Relaxed structures from a DFT study of Li on Zn's site next to Li on Zn's site in ZnO (P63mc)

They can include metastable forms and reference structures, such as a clean host or a free molecule. Learned potentials proposed many of the starting structures, and made any amorphous part.

A periodic cell (Li2O150Zn148), relaxed in DD-r2SCAN (23.1% exact exchange):
300
Lattice="16.1289 0 0 -8.0644 13.968 0 0 0 15.5288" pbc="T T T"
Zn 12.904 1.845 -0.001
Zn 6.404 1.9 0.007
Zn -1.603 4.612 -0.001
Zn 11.282 4.632 0.001
Zn -3.226 7.307 0.019
Zn -4.734 10.139 0.002
Zn -1.716 10.125 0.004
Zn 1.6 10.227 0.008
Li -6.717 13.217 0.119
Zn 0.293 13.237 0.129
Li -3.256 13.301 0.176
O -4.816 10.253 1.941
O -1.625 10.251 1.944
O -0.008 1.863 1.966
O 3.222 1.894 1.977
O 6.457 1.889 1.979
O 9.662 1.851 1.964
O 12.889 1.852 1.97
O -1.618 4.646 1.97
O 11.284 4.644 1.971
O 1.6 4.675 1.962
O 4.838 4.677 1.965
O 8.073 4.672 1.968
O -3.226 7.431 1.983
O -0.013 7.464 1.957
O 3.22 7.461 1.966
O 6.453 7.46 1.968
O 9.688 7.465 1.956
O 1.602 10.246 1.971
O 4.833 10.247 1.966
O 8.068 10.241 1.968
O -6.45 13.038 1.964
O -0.007 13.036 1.983
O 3.205 13.028 1.963
O 6.442 13.033 1.965
O -3.223 13.082 2.021
Zn -4.837 12.149 2.542
Zn 1.621 0.913 2.552
Zn 11.282 0.925 2.592
Zn 14.519 0.926 2.578
Zn 4.827 0.955 2.594
Zn 8.04 0.96 2.624
Zn 0.005 3.716 2.581
Zn 3.219 3.746 2.575
Zn 9.668 3.721 2.592
Zn 12.901 3.714 2.587
Zn 6.448 3.753 2.584
Zn -1.605 6.504 2.59
Zn 1.605 6.531 2.578
Zn 4.837 6.534 2.583
Zn 8.071 6.538 2.579
Zn 11.278 6.508 2.59
Zn -3.23 9.298 2.596
Zn -0.014 9.32 2.588
Zn 3.225 9.317 2.589
Zn 6.456 9.325 2.582
Zn 9.689 9.334 2.573
Zn -1.669 12.117 2.576
Zn 1.618 12.088 2.628
Zn 4.84 12.108 2.587
Zn 8.091 12.121 2.56
O 1.61 0.939 4.541
O 3.223 3.746 4.55
O 1.609 6.529 4.55
O 9.682 9.314 4.544
O -4.836 12.101 4.544
O 8.057 12.105 4.546
O 8.064 0.932 4.575
O 11.281 0.927 4.561
O 14.51 0.93 4.552
O 4.841 0.954 4.577
O -0.001 3.726 4.554
O 6.454 3.742 4.556
O 9.673 3.718 4.56
O 12.898 3.719 4.558
O -1.611 6.513 4.558
O 4.837 6.531 4.555
O 8.067 6.527 4.55
O 11.286 6.511 4.558
O -3.223 9.305 4.556
O -0.003 9.316 4.555
O 3.22 9.32 4.559
O 6.449 9.318 4.555
O -1.605 12.102 4.555
O 1.609 12.106 4.579
O 4.829 12.109 4.558
Zn -6.451 13.04 5.137
Zn -3.231 13.045 5.143
Zn 0.001 1.858 5.161
Zn 3.211 1.878 5.151
Zn 6.451 1.883 5.177
Zn 9.678 1.862 5.193
Zn 12.902 1.856 5.173
Zn -1.614 4.647 5.172
Zn 11.287 4.649 5.176
Zn 1.607 4.664 5.167
Zn 4.836 4.667 5.169
Zn 8.066 4.668 5.174
Zn -3.227 7.439 5.169
Zn -0.003 7.451 5.173
Zn 3.223 7.454 5.172
Zn 6.453 7.457 5.169
Zn 9.678 7.457 5.168
Zn -1.616 10.246 5.175
Zn 1.609 10.239 5.19
Zn 4.839 10.247 5.175
Zn -4.838 10.252 5.16
Zn 8.068 10.25 5.16
Zn -0.009 13.037 5.189
Zn 3.226 13.038 5.194
Zn 6.454 13.035 5.166
O -0.002 1.859 7.136
O 3.212 1.875 7.125
O 6.465 1.875 7.145
O 12.899 1.855 7.145
O -1.614 4.647 7.142
O 11.288 4.647 7.145
O 1.608 4.662 7.139
O 4.838 4.663 7.14
O 8.068 4.662 7.144
O -3.225 7.437 7.139
O -0.001 7.449 7.143
O 9.678 7.45 7.138
O 3.223 7.454 7.144
O 6.452 7.454 7.142
O -4.837 10.237 7.133
O -1.612 10.238 7.145
O 4.838 10.245 7.146
O 8.066 10.246 7.135
O -6.453 13.038 7.118
O -3.223 13.04 7.129
O 6.451 13.033 7.141
O 9.675 1.858 7.162
O 1.611 10.247 7.159
O 0.003 13.038 7.158
O 3.222 13.033 7.164
Zn 1.613 0.927 7.748
Zn 4.832 0.95 7.71
Zn -3.229 9.301 7.743
Zn -4.845 12.107 7.726
Zn -1.616 12.104 7.746
Zn 8.059 0.931 7.779
Zn 11.291 0.93 7.774
Zn 14.519 0.928 7.758
Zn 0.004 3.717 7.756
Zn 3.223 3.73 7.753
Zn 6.45 3.737 7.76
Zn 9.673 3.724 7.767
Zn 12.903 3.717 7.76
Zn -1.61 6.508 7.754
Zn 1.613 6.518 7.762
Zn 4.839 6.524 7.759
Zn 8.064 6.525 7.76
Zn 11.286 6.512 7.753
Zn 0 9.306 7.763
Zn 3.229 9.313 7.765
Zn 6.456 9.317 7.756
Zn 9.675 9.313 7.751
Zn 1.609 12.107 7.784
Zn 4.844 12.106 7.768
Zn 8.072 12.11 7.752
O 1.62 0.916 9.722
O 11.288 0.927 9.746
O 14.519 0.926 9.729
O 4.836 0.968 9.677
O 0.006 3.712 9.727
O 3.225 3.732 9.723
O 6.451 3.737 9.729
O 9.671 3.717 9.739
O 12.903 3.713 9.731
O -1.605 6.501 9.725
O 1.614 6.518 9.733
O 4.84 6.525 9.731
O 8.065 6.523 9.731
O 11.283 6.505 9.724
O -3.226 9.289 9.714
O 0.004 9.302 9.734
O 3.228 9.315 9.737
O 6.457 9.318 9.728
O 9.676 9.307 9.722
O -4.841 12.095 9.702
O -1.609 12.094 9.723
O 4.843 12.106 9.741
O 8.079 12.11 9.727
O 8.056 0.918 9.756
O 1.603 12.108 9.763
Zn -3.232 13.074 10.239
Zn 0.012 1.848 10.349
Zn 3.222 1.867 10.343
Zn 6.436 1.874 10.343
Zn -1.607 4.637 10.344
Zn 11.291 4.644 10.344
Zn 1.613 4.652 10.348
Zn 4.833 4.661 10.348
Zn 8.061 4.662 10.348
Zn -3.225 7.424 10.328
Zn 9.68 7.449 10.346
Zn 6.453 7.456 10.348
Zn -4.834 10.233 10.315
Zn -1.62 10.225 10.32
Zn 8.07 10.25 10.348
Zn 9.673 1.857 10.354
Zn 12.911 1.853 10.353
Zn -0.001 7.438 10.35
Zn 3.226 7.449 10.35
Zn 1.613 10.234 10.352
Zn 4.845 10.241 10.351
Zn -6.438 13.032 10.362
Zn -0.016 13.029 10.373
Zn 3.231 13.033 10.357
Zn 6.467 13.033 10.351
O -3.22 13.12 12.191
O 0.015 1.835 12.314
O 9.665 1.845 12.33
O 12.904 1.843 12.326
O 3.217 1.872 12.302
O 6.449 1.882 12.31
O -1.607 4.626 12.314
O 11.289 4.634 12.315
O 1.609 4.658 12.317
O 4.834 4.666 12.318
O 8.064 4.667 12.319
O -3.223 7.399 12.294
O -0.006 7.446 12.324
O 3.223 7.454 12.321
O 6.454 7.46 12.319
O 9.686 7.456 12.32
O -4.813 10.229 12.293
O -1.629 10.223 12.297
O 1.606 10.238 12.328
O 4.843 10.241 12.323
O 8.079 10.25 12.315
O -6.381 13.003 12.347
O 3.218 13.025 12.334
O 6.476 13.027 12.318
O -0.057 13.005 12.383
Zn -4.736 12.104 12.829
Zn -1.719 12.094 12.826
Zn 8.034 0.936 12.92
Zn 11.289 0.925 12.939
Zn 14.531 0.921 12.942
Zn 0.012 3.697 12.932
Zn 3.223 3.721 12.943
Zn 6.446 3.739 12.939
Zn 9.667 3.72 12.924
Zn 12.905 3.709 12.936
Zn -1.608 6.486 12.93
Zn 1.614 6.514 12.935
Zn 4.842 6.526 12.936
Zn 8.067 6.53 12.933
Zn 11.286 6.497 12.929
Zn -3.227 9.253 12.914
Zn -0.012 9.308 12.923
Zn 3.232 9.313 12.938
Zn 6.469 9.324 12.941
Zn 9.69 9.324 12.922
Zn 1.602 12.097 12.922
Zn 4.86 12.106 12.928
Zn 1.635 0.912 12.984
Zn 4.828 0.958 12.97
Zn 8.102 12.113 12.979
O -3.943 11.843 14.72
O -2.462 11.848 14.729
O 1.618 0.943 14.915
O 11.267 0.92 14.917
O 14.51 0.927 14.911
O 4.837 1.001 14.9
O 8.046 0.96 14.905
O 0.006 3.716 14.9
O 9.662 3.735 14.897
O 12.894 3.708 14.909
O 3.221 3.754 14.908
O 6.461 3.761 14.908
O -1.588 6.47 14.901
O 1.605 6.542 14.907
O 4.842 6.54 14.907
O 8.075 6.55 14.905
O 11.262 6.48 14.9
O -3.223 9.113 14.872
O 3.218 9.327 14.912
O 6.475 9.326 14.911
O -0.045 9.356 14.905
O 9.732 9.362 14.9
O 1.599 12.102 14.909
O 4.848 12.1 14.9
O 8.085 12.115 14.913
Zn 0.023 1.846 15.516
Zn 3.211 1.859 15.521
Zn 9.686 1.908 15.526
Zn 1.606 4.665 15.518
Zn 4.832 4.671 15.52
Zn 8.064 4.689 15.526
Zn -0.012 7.457 15.514
Zn 3.227 7.456 15.524
Zn 6.456 7.467 15.526
Zn 9.688 7.479 15.514
Zn 4.854 10.238 15.523
Zn 8.094 10.289 15.525
Zn 3.273 13.026 15.525
Zn 6.486 13.022 15.516

A periodic cell (Li2O150Zn148, charge -1, net moment 1 μB), relaxed in DD-r2SCAN (23.1% exact exchange):
300
Lattice="16.1289 0 0 -8.0644 13.968 0 0 0 15.5288" pbc="T T T"
Zn 12.906 1.859 -0.001
Zn -1.612 4.652 0
Zn 8.062 4.653 0
Zn 11.289 4.655 0
Zn -3.219 7.441 0.001
Zn 9.669 7.446 0
Zn -4.836 10.169 0.028
Li -3.133 13.137 0.067
Li -6.672 13.189 0.1
O -0.005 1.869 1.969
O 3.224 1.876 1.975
O 6.46 1.875 1.971
O 9.681 1.866 1.971
O 12.901 1.865 1.971
O -1.616 4.66 1.972
O 1.609 4.663 1.968
O 4.84 4.664 1.968
O 8.068 4.663 1.972
O 11.29 4.659 1.972
O -0.001 7.45 1.97
O 6.45 7.45 1.971
O -3.227 7.451 1.971
O 3.224 7.452 1.969
O 9.677 7.452 1.971
O -4.842 10.236 1.972
O -1.611 10.235 1.971
O 1.614 10.242 1.967
O 4.835 10.242 1.967
O 8.059 10.235 1.973
O -6.458 13.035 1.967
O -3.22 13.044 1.986
O 0.005 13.037 1.966
O 3.226 13.037 1.969
O 6.447 13.035 1.967
Zn 4.836 0.913 2.548
Zn -4.835 12.147 2.525
Zn 1.62 0.908 2.55
Zn 8.06 0.929 2.573
Zn 11.29 0.93 2.584
Zn 14.521 0.928 2.574
Zn 0.002 3.722 2.58
Zn 3.225 3.724 2.574
Zn 6.449 3.727 2.579
Zn 9.676 3.725 2.586
Zn 12.903 3.724 2.586
Zn -1.613 6.521 2.587
Zn 1.612 6.52 2.584
Zn 4.837 6.52 2.584
Zn 8.063 6.522 2.587
Zn 11.289 6.521 2.587
Zn -3.223 9.32 2.589
Zn -0.002 9.316 2.581
Zn 3.224 9.314 2.583
Zn 6.449 9.315 2.583
Zn 9.671 9.319 2.591
Zn -1.64 12.12 2.552
Zn 1.608 12.107 2.577
Zn 4.842 12.107 2.579
Zn 8.089 12.116 2.559
O 1.609 0.937 4.544
O 4.842 0.942 4.546
O -4.841 12.1 4.538
O -1.604 12.101 4.548
O 8.056 12.102 4.55
O 8.069 0.934 4.551
O 11.29 0.932 4.558
O 14.511 0.933 4.552
O -0.003 3.731 4.556
O 3.225 3.736 4.552
O 6.454 3.734 4.555
O 9.678 3.727 4.559
O 12.902 3.727 4.559
O -1.614 6.519 4.56
O 1.612 6.522 4.558
O 4.838 6.522 4.558
O 8.064 6.521 4.56
O 11.289 6.518 4.56
O -3.226 9.308 4.56
O 0.003 9.309 4.556
O 3.225 9.312 4.557
O 6.447 9.31 4.558
O 9.675 9.308 4.562
O 1.617 12.104 4.553
O 4.835 12.105 4.555
Zn 3.225 1.863 5.143
Zn -6.449 13.037 5.134
Zn -3.229 13.038 5.126
Zn 0.002 1.861 5.156
Zn 6.45 1.864 5.154
Zn 9.676 1.862 5.17
Zn 12.904 1.862 5.171
Zn -1.613 4.656 5.173
Zn 1.612 4.657 5.169
Zn 4.837 4.657 5.169
Zn 8.064 4.657 5.173
Zn 11.29 4.656 5.176
Zn -3.227 7.45 5.175
Zn 9.677 7.45 5.176
Zn 0 7.451 5.174
Zn 3.225 7.451 5.174
Zn 6.45 7.451 5.175
Zn -1.611 10.248 5.16
Zn 1.612 10.245 5.17
Zn 4.837 10.245 5.172
Zn 8.061 10.247 5.164
Zn -4.839 10.254 5.159
Zn -0.002 13.037 5.156
Zn 3.225 13.037 5.17
Zn 6.452 13.037 5.16
O -0.004 1.865 7.133
O 3.224 1.868 7.122
O 6.456 1.867 7.13
O 9.679 1.864 7.144
O 12.902 1.863 7.144
O -1.614 4.656 7.146
O 1.611 4.658 7.143
O 4.838 4.659 7.142
O 8.065 4.658 7.146
O 11.29 4.656 7.148
O -3.226 7.446 7.147
O 0 7.449 7.147
O 6.45 7.45 7.148
O 9.676 7.447 7.148
O 3.225 7.451 7.147
O -4.839 10.24 7.137
O -1.611 10.24 7.135
O 1.613 10.244 7.144
O 4.837 10.244 7.145
O 8.061 10.241 7.139
O -6.454 13.037 7.12
O -3.226 13.037 7.115
O 0.004 13.039 7.132
O 3.226 13.037 7.144
O 6.447 13.038 7.136
Zn 1.614 0.931 7.735
Zn 4.837 0.932 7.727
Zn -4.838 12.111 7.734
Zn -1.615 12.109 7.733
Zn 8.066 12.109 7.742
Zn 8.062 0.931 7.753
Zn 11.29 0.931 7.761
Zn 14.518 0.931 7.755
Zn 0.001 3.722 7.758
Zn 3.225 3.721 7.754
Zn 6.45 3.723 7.757
Zn 9.676 3.724 7.763
Zn 12.903 3.724 7.763
Zn -1.612 6.518 7.764
Zn 1.613 6.517 7.764
Zn 4.837 6.517 7.764
Zn 8.062 6.518 7.765
Zn 11.29 6.518 7.765
Zn -3.225 9.314 7.752
Zn -0.001 9.314 7.76
Zn 3.225 9.314 7.764
Zn 6.451 9.314 7.762
Zn 9.676 9.315 7.753
Zn 1.61 12.108 7.759
Zn 4.839 12.108 7.76
O 1.613 0.933 9.706
O 4.838 0.936 9.698
O 8.062 0.931 9.724
O 11.29 0.931 9.733
O 14.517 0.931 9.726
O 0.001 3.724 9.729
O 3.225 3.722 9.725
O 6.45 3.725 9.728
O 9.676 3.724 9.734
O 12.903 3.724 9.735
O -1.612 6.517 9.735
O 1.612 6.517 9.735
O 4.838 6.517 9.736
O 8.062 6.518 9.736
O 11.289 6.518 9.737
O -3.223 9.31 9.724
O 0 9.312 9.731
O 3.225 9.313 9.736
O 6.451 9.313 9.733
O 9.673 9.311 9.726
O -4.839 12.105 9.711
O -1.609 12.105 9.704
O 1.612 12.106 9.73
O 4.838 12.106 9.732
O 8.062 12.106 9.714
Zn 0.007 1.857 10.347
Zn 3.227 1.854 10.346
Zn 6.443 1.857 10.346
Zn -3.224 7.451 10.349
Zn -4.838 10.243 10.328
Zn -1.613 10.253 10.347
Zn 8.064 10.251 10.349
Zn -6.455 13.043 10.325
Zn -3.219 13.046 10.315
Zn -0.007 13.036 10.348
Zn 9.672 1.859 10.351
Zn 12.906 1.859 10.351
Zn -1.61 4.652 10.351
Zn 1.616 4.651 10.352
Zn 4.835 4.65 10.353
Zn 8.06 4.652 10.352
Zn 11.289 4.654 10.354
Zn 3.225 7.449 10.354
Zn 0.001 7.452 10.353
Zn 6.449 7.451 10.354
Zn 9.675 7.451 10.351
Zn 1.611 10.246 10.353
Zn 4.839 10.245 10.354
Zn 3.224 13.036 10.352
Zn 6.456 13.036 10.351
O 0.003 1.856 12.311
O 3.226 1.85 12.304
O 6.447 1.858 12.308
O 9.675 1.861 12.32
O 12.904 1.86 12.321
O -1.611 4.653 12.321
O 1.616 4.652 12.321
O 4.835 4.652 12.321
O 8.061 4.654 12.322
O 11.289 4.655 12.324
O -3.226 7.448 12.32
O 0 7.453 12.323
O 3.225 7.45 12.324
O 6.449 7.453 12.324
O 9.676 7.45 12.322
O -4.838 10.24 12.302
O 1.61 10.245 12.323
O 4.839 10.244 12.324
O -1.617 10.251 12.312
O 8.067 10.25 12.316
O -6.448 13.035 12.294
O -3.223 13.042 12.275
O -0.007 13.037 12.313
O 3.224 13.035 12.322
O 6.457 13.036 12.316
Zn -4.836 12.125 12.845
Zn 8.054 0.929 12.941
Zn 11.288 0.93 12.94
Zn 14.523 0.929 12.943
Zn 0.005 3.713 12.94
Zn 3.226 3.7 12.948
Zn 6.446 3.712 12.942
Zn 9.673 3.721 12.941
Zn 12.905 3.721 12.941
Zn -1.61 6.516 12.938
Zn 1.613 6.513 12.942
Zn 4.837 6.513 12.942
Zn 8.061 6.516 12.939
Zn 11.289 6.519 12.941
Zn -3.222 9.316 12.93
Zn -0.01 9.321 12.943
Zn 3.224 9.315 12.942
Zn 6.458 9.319 12.945
Zn 9.675 9.318 12.934
Zn 1.601 12.111 12.944
Zn 4.844 12.11 12.942
Zn 1.618 0.922 12.978
Zn 4.835 0.917 12.982
Zn -1.632 12.12 12.976
Zn 8.077 12.117 12.978
O -4.644 11.998 14.823
O 1.605 0.943 14.907
O 8.068 0.935 14.908
O 11.29 0.934 14.91
O 14.512 0.934 14.91
O 4.844 0.953 14.907
O -0.007 3.731 14.908
O 3.223 3.721 14.912
O 6.458 3.731 14.909
O 9.679 3.726 14.911
O 12.9 3.726 14.911
O -1.612 6.515 14.909
O 1.611 6.518 14.911
O 4.838 6.517 14.912
O 8.062 6.518 14.909
O 11.289 6.52 14.912
O -3.222 9.299 14.903
O -0.008 9.312 14.912
O 3.223 9.315 14.912
O 6.456 9.313 14.913
O 9.675 9.308 14.906
O -1.633 12.106 14.907
O 1.604 12.113 14.912
O 4.835 12.11 14.911
O 8.073 12.109 14.911
Zn 3.226 1.808 15.519
Zn 6.427 1.847 15.52
Zn 0.021 1.853 15.518
Zn 9.671 1.859 15.527
Zn 1.617 4.645 15.523
Zn 4.834 4.642 15.522
Zn 3.224 7.449 15.525
Zn -0.001 7.453 15.526
Zn 6.45 7.453 15.527
Zn 1.604 10.25 15.522
Zn 4.842 10.248 15.523
Zn -1.622 10.284 15.524
Zn 8.07 10.282 15.527
Zn -0.048 13.03 15.516
Zn 3.219 13.038 15.525
Zn 6.477 13.027 15.517

A periodic cell (Li2O150Zn148, charge -2), relaxed in DD-r2SCAN (23.1% exact exchange):
300
Lattice="16.1289 0 0 -8.0644 13.968 0 0 0 15.5288" pbc="T T T"
Zn 9.673 1.86 0.001
Zn 12.906 1.86 0.001
Zn -1.612 4.653 0.001
Zn 8.063 4.653 0.001
Zn 11.29 4.657 0.003
Zn -3.231 7.462 -0.001
Zn 9.682 7.462 -0.001
Zn 3.225 13.038 -0.001
O -0.014 1.875 1.97
O 3.225 1.877 1.968
O 6.464 1.875 1.97
O 9.682 1.866 1.976
O 12.897 1.866 1.976
O -1.617 4.659 1.976
O 1.61 4.662 1.97
O 4.84 4.662 1.97
O 8.067 4.659 1.976
O 11.29 4.655 1.977
O -3.225 7.441 1.974
O 0.002 7.445 1.973
O 3.225 7.449 1.972
O 6.448 7.445 1.973
O 9.675 7.441 1.974
O -4.839 10.222 1.966
O -1.604 10.229 1.967
O 1.616 10.24 1.969
O 4.834 10.24 1.969
O 8.055 10.229 1.967
O -6.467 13.039 1.981
O -3.211 13.039 1.981
O 0.016 13.039 1.97
O 3.225 13.038 1.974
O 6.435 13.039 1.97
Zn 1.616 0.901 2.523
Zn 4.835 0.901 2.523
Zn -4.839 12.14 2.464
Zn -1.638 12.117 2.531
Zn 8.088 12.117 2.531
Zn 8.058 0.927 2.573
Zn 11.29 0.929 2.586
Zn 14.521 0.927 2.573
Zn 0.002 3.722 2.578
Zn 3.225 3.717 2.569
Zn 6.448 3.722 2.578
Zn 9.675 3.725 2.588
Zn 12.904 3.725 2.588
Zn -1.613 6.521 2.586
Zn 1.613 6.517 2.584
Zn 4.837 6.517 2.584
Zn 8.063 6.521 2.586
Zn 11.29 6.522 2.586
Zn -3.229 9.322 2.564
Zn -0.002 9.314 2.577
Zn 3.225 9.312 2.583
Zn 6.453 9.314 2.577
Zn 9.68 9.322 2.564
Zn 1.61 12.104 2.579
Zn 4.841 12.104 2.579
O 1.607 0.944 4.532
O 4.843 0.944 4.532
O 3.225 3.737 4.55
O -3.221 9.302 4.547
O 9.671 9.302 4.547
O -4.839 12.097 4.512
O -1.597 12.098 4.537
O 8.048 12.098 4.537
O 8.071 0.934 4.553
O 11.29 0.932 4.562
O 14.508 0.934 4.553
O -0.004 3.733 4.557
O 6.454 3.733 4.557
O 9.678 3.726 4.564
O 12.901 3.726 4.564
O -1.612 6.517 4.562
O 1.613 6.52 4.561
O 4.837 6.52 4.561
O 8.063 6.517 4.562
O 11.29 6.515 4.562
O 0.007 9.306 4.555
O 3.225 9.309 4.56
O 6.444 9.306 4.555
O 1.619 12.102 4.557
O 4.831 12.102 4.557
Zn 0.004 1.859 5.149
Zn 3.225 1.858 5.129
Zn 6.446 1.859 5.149
Zn -1.614 10.247 5.148
Zn 8.065 10.247 5.148
Zn -4.839 10.255 5.125
Zn -6.447 13.034 5.093
Zn -3.231 13.034 5.093
Zn 9.675 1.861 5.173
Zn 12.904 1.861 5.173
Zn -1.613 4.656 5.176
Zn 1.613 4.654 5.168
Zn 4.837 4.654 5.168
Zn 8.063 4.656 5.176
Zn 11.29 4.657 5.179
Zn 0 7.45 5.174
Zn 3.225 7.449 5.176
Zn 6.451 7.45 5.174
Zn -3.227 7.453 5.17
Zn 9.677 7.453 5.17
Zn 1.611 10.243 5.171
Zn 4.839 10.243 5.171
Zn -0.004 13.034 5.152
Zn 3.225 13.036 5.173
Zn 6.455 13.034 5.152
O -0.005 1.866 7.127
O 3.225 1.867 7.112
O 6.456 1.866 7.127
O 9.679 1.864 7.147
O 12.9 1.864 7.147
O -1.614 4.657 7.149
O 1.612 4.658 7.143
O 4.838 4.658 7.143
O 8.065 4.657 7.149
O -3.226 7.447 7.144
O 0.001 7.449 7.149
O 6.45 7.449 7.149
O 9.676 7.447 7.144
O -4.839 10.237 7.109
O -1.611 10.239 7.127
O 1.614 10.242 7.146
O 4.837 10.242 7.146
O 8.062 10.239 7.127
O -6.456 13.038 7.087
O -3.223 13.038 7.087
O 0.004 13.038 7.13
O 3.225 13.037 7.147
O 6.446 13.038 7.13
O 11.29 4.656 7.152
O 3.225 7.45 7.151
Zn 1.616 0.923 7.72
Zn 4.834 0.923 7.721
Zn -3.231 9.32 7.746
Zn 9.681 9.32 7.746
Zn -4.839 12.111 7.701
Zn -1.623 12.11 7.728
Zn 8.073 12.11 7.728
Zn 8.059 0.929 7.753
Zn 11.29 0.93 7.765
Zn 14.52 0.929 7.753
Zn 0.002 3.72 7.759
Zn 3.225 3.715 7.753
Zn 6.449 3.72 7.759
Zn 9.675 3.724 7.767
Zn 12.904 3.724 7.767
Zn -1.614 6.52 7.766
Zn 1.612 6.516 7.768
Zn 4.838 6.516 7.768
Zn 8.065 6.52 7.766
Zn 11.29 6.522 7.765
Zn -0.006 9.316 7.76
Zn 3.225 9.313 7.768
Zn 6.456 9.316 7.76
Zn 1.608 12.107 7.761
Zn 4.842 12.107 7.761
O 1.613 0.93 9.689
O 4.837 0.93 9.689
O 8.062 0.93 9.722
O 11.29 0.931 9.736
O 14.517 0.93 9.722
O 0 3.723 9.729
O 3.225 3.722 9.722
O 6.45 3.723 9.729
O 9.676 3.725 9.738
O 12.903 3.725 9.738
O -1.615 6.519 9.737
O 1.612 6.517 9.739
O 4.839 6.517 9.739
O 8.065 6.519 9.737
O 11.29 6.52 9.735
O -3.229 9.316 9.715
O -0.003 9.314 9.731
O 3.225 9.313 9.739
O 6.453 9.314 9.731
O 9.679 9.316 9.715
O -4.839 12.106 9.668
O -1.616 12.106 9.696
O 1.611 12.106 9.731
O 4.84 12.106 9.731
O 8.066 12.106 9.696
Zn 3.225 1.846 10.342
Zn 0.014 1.85 10.346
Zn 6.437 1.85 10.346
Zn -4.839 10.267 10.346
Zn -1.622 10.256 10.348
Zn 8.072 10.256 10.348
Zn -6.44 13.034 10.329
Zn -3.238 13.034 10.329
Zn -0.016 13.033 10.349
Zn 6.467 13.033 10.349
Zn 9.67 1.857 10.354
Zn 12.909 1.857 10.354
Zn 1.616 4.647 10.357
Zn 4.834 4.647 10.357
Zn -1.608 4.654 10.357
Zn 8.059 4.654 10.357
Zn 11.29 4.658 10.357
Zn 3.225 7.449 10.36
Zn -3.228 7.464 10.354
Zn -0.002 7.454 10.358
Zn 6.452 7.454 10.358
Zn 9.678 7.464 10.354
Zn 1.607 10.246 10.358
Zn 4.843 10.246 10.358
Zn 3.225 13.033 10.357
O 0.003 1.857 12.306
O 3.225 1.852 12.295
O 6.447 1.857 12.306
O 9.675 1.861 12.322
O 12.904 1.861 12.322
O -1.61 4.656 12.325
O 1.616 4.652 12.324
O 4.835 4.652 12.324
O 8.06 4.656 12.325
O 11.29 4.658 12.326
O 3.225 7.45 12.329
O -3.226 7.456 12.321
O 0 7.453 12.326
O 6.45 7.453 12.326
O 9.677 7.456 12.321
O -1.618 10.249 12.308
O 1.61 10.243 12.326
O 4.84 10.243 12.326
O 8.069 10.249 12.308
O -4.839 10.258 12.298
O -6.445 13.036 12.271
O -3.234 13.036 12.271
O -0.009 13.035 12.31
O 3.225 13.033 12.324
O 6.459 13.035 12.31
Zn 8.05 0.924 12.942
Zn 11.29 0.928 12.943
Zn 14.53 0.924 12.942
Zn 0.005 3.707 12.947
Zn 6.445 3.707 12.947
Zn 9.674 3.723 12.944
Zn 12.906 3.723 12.944
Zn -1.617 6.523 12.945
Zn 1.611 6.512 12.947
Zn 4.84 6.512 12.947
Zn 8.067 6.523 12.945
Zn 11.29 6.528 12.943
Zn -3.24 9.337 12.947
Zn -0.018 9.325 12.949
Zn 3.225 9.317 12.947
Zn 6.468 9.325 12.949
Zn 9.691 9.337 12.947
Zn 1.597 12.112 12.948
Zn 4.854 12.112 12.948
Zn 1.623 0.899 12.979
Zn 4.828 0.899 12.979
Zn 3.225 3.691 12.952
Zn -4.839 12.139 13.038
Zn -1.654 12.123 12.981
Zn 8.104 12.123 12.981
O 8.076 0.939 14.907
O 11.29 0.936 14.912
O 14.503 0.939 14.907
O 1.601 0.952 14.898
O 4.849 0.952 14.898
O -0.011 3.727 14.912
O 3.225 3.719 14.914
O 6.462 3.727 14.912
O 9.681 3.726 14.913
O 12.899 3.726 14.913
O -1.618 6.515 14.914
O 1.61 6.514 14.916
O 4.84 6.514 14.916
O 8.068 6.515 14.914
O 11.29 6.511 14.912
O -3.232 9.299 14.908
O -0.006 9.308 14.915
O 3.225 9.313 14.917
O 6.456 9.308 14.915
O 9.682 9.299 14.908
O -4.839 12.121 14.922
O -1.596 12.101 14.902
O 1.615 12.112 14.914
O 4.835 12.112 14.914
O 8.046 12.101 14.902
Zn 0.027 1.83 15.518
Zn 3.225 1.784 15.506
Zn 6.423 1.83 15.518
Zn 1.615 4.635 15.522
Zn 4.835 4.635 15.522
Zn 3.225 7.447 15.526
Zn -0.005 7.452 15.526
Zn 6.456 7.452 15.527
Zn -4.839 10.336 15.504
Zn -1.643 10.286 15.512
Zn 1.6 10.251 15.521
Zn 4.85 10.251 15.521
Zn 8.093 10.286 15.512
Li -6.412 13.033 15.519
Li -3.267 13.033 15.519
Zn -0.044 13.032 15.517
Zn 6.495 13.032 15.517
